| Crystal | Symmetry | Case | Functional | Longest distance from Re to its first shell of neighbours [Å] | Strain normal to the (100) plane [%] |
|---|---|---|---|---|---|
| Re5Ga | No. 65 | (100) in-plane biaxial strain of +1.5% | DFT (r2SCAN) | 2.824 | -1.647 |